First-principles data

vdW-DF-cx gives CdSe (space group Fm-3m) a density of states within about 0.4 eV of the Fermi energy of 0.326 states/eV per atom. r²SCAN+D3(BJ)-ATM gives BaMgBiF (space group P4/nmm) a mean atomic volume of 26.5 Å3/atom. SOGGA predicts that a (010) slab of Ga1 Ge1 Mg2 (space group P21/m) (6.0 Å thick layer) has an E_vac − E_F of 4.07 eV. rMS-RPBEl predicts that Cr-site Ta (Ta_Cr) in Cr1 Fr1 N2 (space group Fd-3m) (1 in every 8 substituted) (remark: doubtful: it includes the strain energy of another functional's geometry) has an energy of substitution of -1.68 eV. PET-OMAD-S (machine-learned potential) predicts that Sc2PBi (space group R3m) has a G_Hill of 33.34 GPa, a VRH-averaged elastic modulus E of 87.57 GPa, a stiffness matrix element C11 of 107.6 GPa, a stiffness matrix element C12 of 56.95 GPa, a stiffness matrix element C13 of 61.34 GPa and a stiffness matrix element C33 of 134.8 GPa. r2SCAN predicts that Mg-site Bi (Bi_Mg) (6-fold site) in majindeite (Mg2Mo3O8) (1 in every 4 substituted) (remark: doubtful: this method may have relaxed the cell to another structure than the given one) has an energy of substitution of 4.45 eV. r2SCAN predicts that a (010) slab of C1 Hf4 N5 Zr2 (space group C2/m) (4.8 Å thick layer) has an E_vac − E_F of 3.32 eV. HSE12s gives a sheet of Y2GeCl2 (space group R-3m) (3 layers) a VBM depth below vacuum of 4.45 eV. r2SCAN predicts that a (010) slab of Al1 C4 Nb2 Ti1 (space group C2/m) (6.2 Å thick layer) has a mean nearest-neighbour distance of 2.027 Å, a slab thickness between the outermost nuclei of 4.712 Å and a minimum nearest-neighbour distance of 1.995 Å. r²SCAN+SOC gives a (100) slab of Ag1 Lu1 Te2 (space group P-421m) (13.7 Å thick layer) a VBM depth below vacuum of 5.52 eV. HSE06 predicts that a (100) slab of sodium tetraiodoaluminate (space group I-4) (10.7 Å thick layer) has a theoretical E_g of 4.86 eV. HSE12s predicts that Mg-site Sn (Sn_Mg) (13-fold site) in Ga1 Mg2 (space group P-62c) (Sn doping level: 4.17%) has a density of states within about 0.4 eV of the Fermi energy of 0.290 states/eV per atom. HSEsol gives a sheet of Ti2VSn2S10 (space group C2/m) (2 layers) a theoretical E_g of 0.75 eV. HSE06@PBE predicts that ordered BiOCl0.5Br0.5 (space group P4mm) has a theoretical min. direct gap of 3.662 eV. r2SCAN gives a neutral missing N atom (V_N) in Mg1 N1 Ni1 Rh2 (space group P4/mmm) (30-site supercell, all Δμ = 0 relative to the elemental phases) a formation energy E_f of -0.12 eV. PBEsol predicts that Y-site Lu (Lu_Y) in Ag6 Mg1 Y1 (space group C2/m) (1 in every 4 substituted) has an energy of substitution of -0.01 eV. r2SCAN predicts that VNiPtSi3 (space group I212121) has a density of states within about 0.4 eV of the Fermi energy of 0.469 states/eV per atom, a spin polarisation of the electronic states near the Fermi level of 56.00 % and a maximum site-projected spin moment of 0.896 μ_B. PBEsol predicts that Rb substituting for Ba in BaZnP2O7 (space group P-1) (1 in 4) has a theoretical width of the largest electronic gap close to E_F of 4.510 eV and a theoretical occupied-unoccupied gap of 0.000 eV. r²SCAN+rVV10 gives Nb2VNi (space group Ama2) a theoretical E_g of 0.00 eV. AM05 gives Cs1 H1 K2 O8 Se2 (space group Cm) (remark: doubtful) a m_h* (harmonic average over directions) of 5.299 m0. BLYP gives Au-site Ag (Ag_Au) in Au1 S2 Tl1 (space group P4/mbm) (1 in every 8 substituted) (remark: doubtful: it includes the strain energy of another functional's geometry) an energy of substitution of 0.28 eV. HISS+SOC predicts that a (110) slab of Ba1 Bi1 Hg1 Na1 (space group F-43m) (8.5 Å thick layer) has a conduction band minimum below the vacuum level of 3.07 eV. OFR2 gives Cd1 Cl6 Ir1 Rb1 (space group P312) (remark: doubtful) a m_h* (harmonic average over directions) of 3.026 m0. r2SCAN predicts that a neutral Lu vacancy in LaLuO3 (space group P63/mmc) (30-atom cell, from the pure elements) has a formation energy E_f of 14.18 eV.